Simulation summary

## AsKLi2 (space group Pmmn)
HSE06 results
volume: 23.2 Å³ per atom

## Sc3HfPd4 (space group R-3m), Nb substituting for Hf, 1 in 4
r2SCAN results
substitution energy: 1.54 eV

## TaMo2N3 (space group P-31m), (10-10) surface, 8.6 Å film
r2SCAN results
work function: 3.78 eV

## C6FeMn2N6 (space group P-31m), neutral N vacancy (V_N), 30-atom supercell, referenced to the pure elements
r2SCAN results
remark: doubtful: it includes the strain energy of another functional's geometry
defect formation energy: 4.79 eV